Computed values

Formula	Space group	Case	experimental value	Functional	Remark	Result
one Na atom on suspended single-layer 1H-MoS2 with a pair of neighbouring V_S in the upper face	-	adsorption site on approach from below	-	r2SCAN+rVV10	-	Bader charge on the Na atom 0.91 e; Hirshfeld-partitioned spin magnetization on Na 0.00 μ_B; total magnetic moment 1 μ_B; shortest sodium–sulfur distance 2.74 Å
gas-phase dissociative ionization e⁻ + WO2Me2 → W(O)Me2 + O⁺ + 2 e⁻	-	-	-	r2SCAN-D4//ωB97X-D3(BJ)	not checked against measurements; a ground state's spin is unsure	0 K thermochemical limit for the reaction 21.62 eV
gas-phase dissociative ionization e⁻ + InMe(tBu) → In(tBu)⁺ + CH3 + 2 e⁻	-	-	-	CCSD(T)//ωB97X-D3(BJ)	not checked against measurements	0 K thermochemical limit for the reaction 7.63 eV
P(CH3)3 adsorbed on Al-terminated θ-CuAl2(001) precovered with 10.9 Al per nm²	-	lateral cell area: 1.46 nm²	-	r2SCAN+rVV10//rev-vdW-DF2	the same calculation in rev-vdW-DF2 missed its lab check on clean surfaces	adsorption energy (negative values indicate binding) -1.37 eV; weakening of adsorption relative to the clean surface (positive if weaker) -0.05 eV
gaseous CF3O	-	name: trifluoromethoxy radical	-	CCSD(T)//ωB97X-D3(BJ)	not checked against measurements; DFT may falsely share the charge between the ion's pieces	adiabatic ionization energy (the cation is much stretched) 12.82 eV
gaseous RuMeCl	-	name: chloro(methyl)ruthenium	-	r2SCAN-D4//ωB97X-D3(BJ)	a ground state's spin is unsure	E(triplet) − E(quintet) 0.15 eV
hydroxylated monoclinic HfO2(-111), with 2.3 terminal OH and 2.3 bridging OH per nm²	-	C atom (in C6H18HfN3O3; bonded to 2 H, N and O) of the adsorbed product of the step O-Hf(NMe2)3* + O3 → O-Hf(NMe2)2(NMeCH2-OOOH)* (earlier: Hf(NMe2)4 binds at O-H and loses NMe2 as HNMe2), coverage 0.76 per nm²	-	r2SCAN on r2SCAN+rVV10 geometries	the product may have lower forms	Q_Bader of C (ground state) 0.83 e; Bader charge on core-ionised C, counting the hole's positive charge -0.26 e; adsorbate Bader electron gain in the core-hole state (overstates charge transfer) 0.17
AuSb2	Pa-3	-	a = 6.658 Å (C2)	r²SCAN	-	unit-cell parameter a 6.736 Å
the reaction CH3C* → CH3* + C* on Ir(211)	-	-	-	harmonic transition-state theory on optB88-vdW//rev-vdW-DF2	the same calculation in rev-vdW-DF2 missed its lab check on barriers	decadic logarithm of the forward rate coefficient in s⁻¹ at 200 °C -2.5; decadic logarithm of the forward rate coefficient in s⁻¹ at 300 °C 0.3; decadic logarithm of the forward rate coefficient in s⁻¹ at 400 °C 2.3; common logarithm of the rate constant of the back reaction in s⁻¹ per site, at 300 °C and unit coverages 2.7
gas-phase DI channel e⁻ + MoSF4 → 2e⁻ + MoSF3⁺ + F	-	-	-	ωB97M-V//ωB97X-D3(BJ)	not checked against measurements	0 K thermochemical limit for the reaction 12.95 eV
NH2/NH3-terminated AlN(0001), with NH2 on 3/4 and NH3 on 1/4 of the topmost Al atoms	-	methoxo(methyl)bis(methylcyclopentadienyl)hafnium adsorbed, slab cell with a surface area of 1.00 nm²	-	ωB97M-V//r2SCAN+rVV10	not checked against measurements; the polar slab has an unscreened field	molecular adsorption energy (negative if bound) -0.94 eV
interstitial H near the interface of HfO2/SiO2 on Si(110)	-	2.7 Å into the amorphous SiO2 from interface 3, the second interface of SiO2 with HfO2, bonded to 1 O at charge +1, bonded to 2 Hf at charge -1, Fermi level at the VBM of Si, against H2 molecules	-	HISS	one site in one model; not checked against measurements	defect formation energy E_f for q = 0 2.27 eV
alpha-quartz silica	P3221	V_O-V_O, charge -1, spin 1/2, about C2 symmetry, nucleus: Si with 3 O at 1.66 to 1.68 Å and 1 Si at 2.53 Å, 2.53 Å from the atom with the most spin, mean of 2 alike	-	HSE06	the isotropic part lacks core polarization	weakest principal silicon-29 hyperfine coupling -510 MHz; ²⁹Si hyperfine parameter A2 (principal values ordered by magnitude) -518 MHz; silicon-29 hyperfine interaction along the principal axis of strongest coupling -572 MHz
clean C54-TiSi2(001)	-	O atom (bonded to Mo, and to Si and Ti of the surface) of intact adsorbed MoO2Cl2, surface coverage 0.64 nm⁻²	-	r2SCAN ΔSCF on r2SCAN+rVV10 geometries	not checked against measurements; the thin slab distorts; the surface is metastable, as it has a lower form; partly dissociated, with a bond stretched by over 18%; at best metastable, as a reacted form is lower	O 1s core-electron binding energy shift (ΔCEBE) relative to O bound to Mo in an isolated MoO2Cl2 molecule once the adsorbate-free substrate's work function is added -4.60 eV; O 1s CLS in the initial-state approximation, relative to O bonded to Mo in gas-phase MoO2Cl2, after addition of the adsorbate-free slab's work function -1.97 eV; core-hole screening part of the O 1s CLS relative to O bonded to Mo in an isolated MoO2Cl2 molecule, with the pre-adsorption surface work function added to the binding energy -2.63 eV
Σ3 (44-5)/(-2-27)[1-10] asymmetric tilt grain boundary in CsCl-type NiAl	-	-	-	PBEsol + Landauer transport	the same calculation in r2SCAN missed its lab check on pure metals' clean boundaries	specific resistance (resistance × area) 0.413 fΩ m²; electron reflection coefficient R (mean), (44-5) side incidence 32.3 %; electron reflection coefficient R (mean), (-2-27) side incidence 28.1 %; ballistic Landauer conductance per unit area 0.7306 ×10¹⁵ S/m²
reaction Sc(cyclo[CCHCHCHCH])* → Sc* + cyclo[CCHCHCHCH]* on Al/Sc-terminated Al3Sc(111) precovered with 13.8 Al per nm²	-	lateral cell area: 1.16 nm²	-	rev-vdW-DF2	this method puts whole depositions too far uphill; the surface itself rearranges	ΔEr (each adsorbed species calculated separately) 2.00 eV
amorphous HfO2 film with Ti3AlC(001) top and bottom electrodes	-	Al atom (bonded to 1 O at 1.85 Å and 7 Ti at 2.85 to 3.22 Å; in the electrode's outer plane) in a stack	-	r²SCAN	one small model of the interface; the stack's own moments are left out	topological (Bader) charge of Al in the ground state -0.10 e
one sodium atom on an unsupported 1H-phase TaS2 monolayer with one sulfur vacancy on the upper side	-	-	-	r2SCAN+rVV10 on rev-vdW-DF2 geometries	this method missed its lab check; noisy, as this method makes the sheet falsely magnetic	transition-state energy for penetration relative to the free atom 2.06 eV; saddle-point energy for permeation through the sheet, relative to an adatom on the pristine sheet 5.15 eV
β-Si3N4	P63/m	Si on N's site next to a vacancy of N, charge 0, on the N site with 3 Si at 1.73 Å and the N site with 3 Si at 1.73 to 1.74 Å	-	r²SCAN	leaves out electrons in basins with no nucleus	average net Bader charge of 2 nitrogen atoms at a distance of 3.0 Å from the defect centre -2.29 e; average net Bader charge of 2 silicon atoms at a distance of 3.0 Å from the defect centre 1.90 e; net Bader charge of one nitrogen atom located 3.2 Å from the centre of the defect -2.28 e; average net Bader charge of 3 nitrogen atoms at a distance of 3.8 Å from the defect centre -2.31 e; net Bader charge of one nitrogen atom located 5.2 Å from the centre of the defect -2.31 e
gas-phase dissociative electron attachment e⁻ + PH2(OEt) → PH(OEt)⁻ + H	-	-	-	r2SCAN-D4//ωB97X-D3(BJ)	not checked against measurements	0 K thermochemical limit for the reaction 2.44 eV
dissociation of SiI3N(C(CH3)(NCH3))(CH3)* into SiI2N(C(CH3)(NCH3))(CH3)* and I* on Co/Si-terminated CoSi(100)	-	-	-	RPBE//rev-vdW-DF2	a lower, chelated state may have been missed; the saddle is mainly another motion than the bond's breaking; the reactant is unbound in this method, so this means little; the top lies below the separated reactants or products	forward activation barrier from the adsorbed reactant -0.20 eV
reaction Rh(cod)(Cp)* → Rh(Cp)* + cod* on Rh(111) precovered with 5.7 NH per nm²	-	1.57 nm² cell, cod: 1,5-cyclooctadiene	-	harmonic transition-state theory on RPBE//rev-vdW-DF2	DFT didn't follow the whole path; may be too fast, as any rise to the separated fragments isn't counted; the reactant is unbound in this method, so this means little	decadic logarithm of the forward rate coefficient in s⁻¹ at 200 °C -16.8; decadic logarithm of the forward rate coefficient in s⁻¹ at 300 °C -11.5; decadic logarithm of the forward rate coefficient in s⁻¹ at 400 °C -7.8
Co at the Σ11 (113)[1-10] symmetric tilt grain boundary in fcc Cu	-	substituting for Cu, 3.14 solute atoms per nm²	-	GGA-PBEsol	the solute's site lies off the boundary plane	Co solute magnetic moment 1.21 μ_B
the aqueous reaction H2SO4 + SiF(OH)2(OSiH3) → SiF(OH)2(OS(O)2(OH)) + SiH3(OH)	-	undissociated molecules at 1 mol/L in pure water, no explicit solvent	-	ωB97M-V/SMD//B3LYP-D4	checked against only a few measurements	reaction free energy at 25 °C 29.2 kJ/mol; electronic energy change of the reaction 27.2 kJ/mol